| crystal | symmetry | case | method | remark | result |
|---|---|---|---|---|---|
| R8 Ge(112̄0) | - | H-passivated thin film, t = 17.5 Å | LDA | doubtful: it includes the strain energy of another functional's geometry | E_surf with the bulk solid and H₂ molecules as reference states 0.335 J m-2 |
| polar orthorhombic HfO₂ | Pca2₁, #29 | Cu_Hf center, on 1 of 8 sublattice sites | GGA-PBEsol | - | lattice parameter a 5.211 Å; unit-cell edge length b 4.971 Å; cell parameter along the c axis 5.038 Å; average bond length at the dopant site (7 nearest neighbors) 2.145 Å; relative change in volume per atom -1.402 % |
| ordered Sn₀.₁₂₅Ge₀.₁₂₅Si₀.₇₅O₂ | C2, #5 | - | r²SCAN | - | E_mix (ref. GeSi₃O₈ and SnSi₃O₈, both C2) 1.114 meV atom⁻¹ |
| Cs2NiF6 | Fm-3m | (110) surface, 12.5 Å film | GGA-PBE | doubtful: it includes the strain energy of another functional's geometry | γ_surf 0.19 J m-2 |
| NiAs-type NiBi | P63/mmc | (10-10) surface, 14.2 Å film | GGA-PBEsol | - | γ_surf 0.86 J m-2 |
| Bi1 Ga1 In2 O6 | R3, #146 | - | rSCAN | doubtful: it includes the strain energy of another functional's geometry | formation energy per atom -1.73 eV/atom |
| PtNiGe2 | Pmc21 | - | GGA-PBEsol | - | V/N 14.6 Å³ per atom |
| ordered In₀.₅Ga₀.₅Se₀.₅Te₀.₅(100) | C2, #5 | film thickness 4.2 Å | HSE06@PBE | - | computed electronic band gap 1.93 eV |